{"formula": "intermetallic WIr3", "sg": "No. 221", "case": "neutral vacant iridium site, 32-atom cell, W-rich growth conditions", "xc": "PBEsol", "ΔEf [eV]": 2.3}